Computed values

PBE run on InSb3Te6, sheet, at the lattice parameters of BiSb3Te6 finished: mean nearest-neighbour (NN) spacing = 3.017 angstrom, thickness d from the bottommost to the topmost atom = 7.292 angstrom, ⟨d⟩ from the In site to its 6 NNs = 3.060 angstrom
GFN1-xTB (tight binding) run on trigonal W2Mo2Se7Te (P3m1) finished: V/N = 19.2 Å³/atom
PET-OMAD-S (machine-learned potential) run on orthorhombic MgAgCu (Imma), +1% axial strain in the [010] direction finished: V/N = 16.3 Å³/atom
PBEsol run on orthorhombic PdNiSi2 (Pmm2), -0.75% axial strain in the [001] direction finished: V/N = 12.7 Å³/atom
PBE run on SnSiGe2 (P-4m2), +1.2% uniaxial strain along [001] finished: V/N = 25.9 Å³/atom
WC run on SnPbSeTe, sheet (remark: doubtful) finished: E_vac − E_CBM = 3.36 eV
LDA run on I (Fmmm), at 2 GPa finished: average DOS within approximately ±0.4 eV of the Fermi level = 0.576 states/eV per atom, ω_max(Γ) of the simulation cell = 184.5 cm^-1
MACE-MPA-0 (machine-learned potential) run on trigonal Ga2AlPAs2 (P3m1), +1.2% axial strain in the [0001] direction finished: strain energy = 1.243 meV per atom, stress along the uniaxial loading direction (positive for tension) = 1.467 GPa